Simulation summary

When SnO2 (P42/mnm) with Ce on 3.12% of the Sn sites (8.6×10²⁰ cm⁻³) (periodic array of neutral dopants, at the undoped r2SCAN lattice, no spin-orbit coupling) is calculated with r²SCAN (remark: not checked against measurements), the mean energy of the Ce f level in the conduction band (above the valence band edge) is 2.78 eV, the bottom of the Ce f level in the conduction band (above the valence band edge) is 2.38 eV, the top of the Ce f level in the conduction band (above the valence band edge) is 3.26 eV, the filling of the Ce f level in the conduction band is 0.0 % and the share on Ce of the Ce f level in the conduction band is 91 %.